According to r²SCAN+rVV10, Sr5As2 [C2/c] has an As local moment of -0.01 μB. According to DFT-r2SCAN, V2RuBaO8 [C2/m] has a Ru local moment of 1.12 μB. At the DFT-r2SCAN level, Rh7Yb4As6 [Im-3m] shows an Yb local moment of 0.40 μB. At the DFT-r2SCAN level, FeBaRbH6 [F-43m] shows a Fe local moment of 0.86 μB. At the r²SCAN+rVV10 level, K2NpSnCl8 [P2/m] shows a Np local moment of 2.87 μB. At the r²SCAN+rVV10 level, PaMgK2S4 [P2/m] shows a Pa local moment of 0.92 μB.